DFT results

formula, symmetry, case, functional, remark, result
CaPtZnAl₂, I4mm, -, rVV10+U, -, density of states within about 0.4 eV of the Fermi level 0.480 states/eV per atom
RbKMgH₄(100) surface, I4mm, 8.1 Å slab, sX-LDA, -, ionization energy 3.9 eV
CaMg₆In₄, P-6m2, "V(Mg)⁰ (11-fold site), 33-atom host supercell, chemical potentials taken from the elemental phases", DFT-HSE06, doubtful: it includes the strain energy of another functional's geometry, formation energy 0.8 eV
pseudo-scheelite CsO₄I(001) surface, -, 7.2 Å slab, r²SCAN+rVV10, -, electron affinity 4.2 eV
Mo₅RuPtAl, Pmm2, "Ag(Pt), 1 out of 4", DFT-PBEsol, -, substitution energy 2.0 eV
Hf₂Zr₂S₇Se, P3m1, "Br(S) (site 1 of 7), 1 out of 28", DD-RSH-CAM, doubtful, calculated widest gap near the Fermi level 0.799 eV; net spin moment of the cell 0.500 μB; largest spin moment on one atom 0.078 μB
4H-tin disulfide, -, "Pb(Sn), 1 out of 8", DFT (LDA), doubtful: it includes the strain energy of another functional's geometry, substitution energy 1.3 eV
NiRhF₆, R-3, -, DFT (LDA), -, density of states within about 0.2 eV of the Fermi level 0.891 states/eV per atom; spin polarisation near the Fermi level 24.72 %; largest spin moment on one atom 1.206 μB